DFT results

crystal  case  functional  Bader charge on the reacting Ti atom in the transition state [e]  Bader charge on the reacting N atom in the transition state [e]  Bader charge on the reacting In atom in the transition state [e]  Bader charge on the reacting C atom in the transition state [e]
clean (100)-oriented TiN surface  reaction [C6H6N]* + InMe3 → Me* + [C6H6N]InMe2* (InMe3 = trimethylindium) at a full inhibitor layer of aniline (bound by aniline → C6H6N* + ½ H2; 4.5 per nm²), less one molecule per cell,, cell footprint 1.78 nm²  r2SCAN+rVV10  1.95  -1.24  1.34  -0.43